* TiNbW2Al12 [Pmmm, orthorhombic], +1.5% [100] uniaxial strain: HSE03 computed E_gap 0.00 eV